First-principles data

MgPb3S2Se2 (space group R-3m, no. 166); PBEsol; volume per atom 24.9 Å3/atom
AsAuPd5 (space group P4/mmm, no. 123), In_Pd defect (11-fold site), 1 in 20; HSE06; density of states within about 0.4 eV of the Fermi energy 0.344 states/eV per atom